{"formula": "cubic GaP", "case": "oxygen substituting for phosphorus adjacent to the hydrogen interstitial (O_P–H_i), charge +1, spin 1/2, about Cs symmetry, nucleus: Ga with 4 P at 2.35 to 2.36 Å, 3.73 Å from the atom with the most spin, mean of 2 alike", "xc": "r²SCAN on HSE06 geometries", "remark": "this charge is never the stable one", "integrated spin magnetization in the atom's Voronoi volume [electrons]": 0.019}
{"formula": "HfSiO4", "sg": "I41/amd", "case": "Mn on Hf's site, charge -1, spin 2, about C2v symmetry, nucleus: Si with 4 O at 1.61 to 1.63 Å, 2.85 Å from the atom with the most spin", "xc": "r²SCAN on HSE06 geometries", "integrated spin magnetization in the atom's Voronoi volume [electrons]": 0.001}
{"formula": "m-HfO2", "case": "calcium substituting for hafnium adjacent to the hydrogen interstitial (Ca_Hf–H_i), charge 0, spin 1/2, about C1 symmetry, nucleus: Hf with 7 O at 2.05 to 2.28 Å, 2.12 Å from the atom with the most spin", "xc": "hybrid DFT (HSE06)", "remark": "this charge is never the stable one", "integrated spin magnetization in the atom's Voronoi volume [electrons]": -0.007, "p-orbital spin population in the atom's PAW sphere [electrons]": -0.001, "d contribution to the site's PAW-sphere spin magnetisation [electrons]": -0.007}
{"formula": "monoclinic ZrO2", "case": "palladium substituting for zirconium (Pd_Zr), charge +1, spin 1/2, about C1 symmetry, nucleus: Zr with 7 O at 2.05 to 2.36 Å, 2.36 Å from the atom with the most spin", "xc": "PBEsol on HSE06 geometries", "remark": "a lower, rearranged state exists", "integrated spin magnetization in the atom's Voronoi volume [electrons]": -0.009}
{"formula": "3C-SiC", "case": "manganese substituting for silicon (Mn_Si), 3C polytype, charge 0, spin 3/2, about Cs symmetry, nucleus: Si with 4 C at 1.88 to 1.89 Å, 3.08 Å from the atom with the most spin, mean of 2 alike", "xc": "r²SCAN on HSE06 geometries", "integrated spin magnetization in the atom's Voronoi volume [electrons]": 0.010}
{"formula": "zinc blende GaAs", "case": "arsenic-on-gallium antisite adjacent to a missing gallium atom (As_Ga–v_Ga), charge -2, spin 1/2, about Cs symmetry, nucleus: Ga with 4 As at 2.45 to 2.46 Å, 6.11 Å from the atom with the most spin, mean of 2 alike", "xc": "PBEsol on HSE06 geometries", "integrated spin magnetization in the atom's Voronoi volume [electrons]": 0.009}
{"formula": "rutile SnO2", "sg": "P42/mnm", "case": "Al on Sn's site next to Sb on Sn's site, charge +1, spin 1/2, about C1 symmetry, nucleus: Sn with 6 O at 2.06 to 2.10 Å, 4.85 Å from the atom with the most spin", "xc": "hybrid DFT (HSE06)", "integrated spin magnetization in the atom's Voronoi volume [electrons]": 0.000}
{"formula": "α-quartz SiO2", "case": "zirconium substituting for silicon adjacent to an oxygen self-interstitial (Zr_Si–O_i), charge +1, spin 1/2, about C1 symmetry, nucleus: Si with 4 O at 1.60 to 1.64 Å, 3.52 Å from the atom with the most spin", "xc": "r²SCAN on HSE06 geometries", "integrated spin magnetization in the atom's Voronoi volume [electrons]": 0.000}
{"formula": "α-quartz GeO2", "sg": "P3121", "case": "Hf on Ge's site next to Hf on Ge's site, charge +1, spin 1/2, about C1 symmetry, nucleus: Hf with 4 O at 1.91 to 2.09 Å, part of the defect, 2.09 Å from the atom with the most spin", "xc": "DD-PBE0 on HSE06 geometries", "remark": "a lower, rearranged state exists", "integrated spin magnetization in the atom's Voronoi volume [electrons]": -0.005}
{"formula": "wurtzite ZnO", "sg": "P63mc, #186", "case": "lead substituting for zinc (Pb_Zn), charge +1, spin 1/2, about C3v symmetry, nucleus: Pb with 4 O at 2.17 to 2.19 Å, part of the defect and with the most spin", "xc": "r²SCAN on HSE06 geometries", "integrated spin magnetization in the atom's Voronoi volume [electrons]": 0.201}
{"formula": "zinc blende InP", "case": "phosphorus-on-indium antisite adjacent to a phosphorus-on-indium antisite (P_In–P_In), charge +1, spin 1/2, about C1 symmetry, nucleus: P with 4 In at 2.56 to 2.59 Å, 4.21 Å from the atom with the most spin", "xc": "DD-PBE0 on HSE06 geometries", "remark": "this charge is never the stable one", "integrated spin magnetization in the atom's Voronoi volume [electrons]": 0.030}
{"formula": "diamond-cubic Ge", "sg": "Fd-3m, #227", "case": "indium–vacancy pair (In_Ge–v_Ge), at the measured lattice, charge -2, spin 1/2, about C2h symmetry, nucleus: Ge with 4 Ge at 2.44 to 2.46 Å, 2.46 Å from the atom with the most spin, mean of 4 alike", "xc": "DD-PBE0 on HSE06 geometries", "remark": "probably depends on the cell's size; sensitive to the k-mesh", "integrated spin magnetization in the atom's Voronoi volume [electrons]": 0.021}